Simulation summary

[DFT-r2SCAN] S substituting for Cu at the coincidence interface of Al-terminated θ-CuAl2(001) with O-terminated α-quartz SiO2(0001), substituting for Cu 1.1 Å from the interface plane, one solute atom per 1.08 nm², matched at 3:5 surface cells, rotated by 15°, SiO2 strained by 3.5% and -0.4% (remark: not checked against measurements; an idealized interface, with no sites tried inside the SiO2; the partner has distorted): segregation energy from a substitutional site in bulk CuAl2 (negative if bound) = -2.11 eV
[DFT-PBEsol] Cu-for-Al substitution at the metastable Σ5 (310)[001] STGB of θ-CuAl2, antisite areal density 1/0.91 nm⁻² (remark: not checked against measurements): segregation energy from a substitutional site in bulk CuAl2 (negative if bound) (most stable site) = -0.80 eV
[r2SCAN+rVV10] S substituting for Al at the coincidence interface of Al-terminated θ-CuAl2(001) with two sheets of graphene, interfacial area of 1.08 nm² per solute, 3:20 surface-cell matching, rotated 15°, strains of 3.5% and -0.4% applied to the graphene (remark: not checked against measurements; an idealized interface, with no sites tried inside the graphene; the solute relaxes over 1 Å off that site): segregation energy from a substitutional site in bulk CuAl2 (negative if bound) (most stable site) = -1.30 eV
[DFT-r2SCAN] Si substituting for Al at the coincidence interface of Al-terminated θ-CuAl2(001) with TiN(001), substituting for Al 1.7 Å from the interface plane, one solute atom per 0.72 nm², matched at 1:4 surface cells, rotated by 0°, TiN strained by 0.3% and 0.3% (remark: not checked against measurements; an idealized interface, with no sites tried inside the TiN; the solute relaxes over 1 Å off that site): segregation energy from a substitutional site in bulk CuAl2 (negative if bound) = -0.01 eV